DFT results

bare, unpassivated (001) surface of the C54 polymorph of TiSi₂, F atom (bonded to Ti of the surface) of reacted CF (split into C (on Si and Ti) and F (on Ti)), adsorption density 0.64 nm⁻² by PBEsol ΔSCF on r2SCAN+rVV10 geometries (remark: not checked against measurements; the thin slab distorts; the surface is metastable, as it has a lower form; other products may be lower) → core-level F 1s binding-energy shift (relative to F bonded to H in gaseous HF, after adding the adsorbate-free surface's work function) -6.66 eV
additional C atom in a-Ta₅₀N₃₂O₁₈, one supercell, lowest-energy site, neighbors Ta 2.09, Ta 2.10, Ta 2.20, Ta 2.21, Ta 2.22, Ta 2.27 Å, no zero-point energy by PBEsol on rescaled r2SCAN geometries (remark: not checked against measurements; a most stable site has a host atom moved to another place, and a lower one may have been missed; a learned potential made the glass) → solution energy at the most stable site (per atom, from diamond) -1.23 eV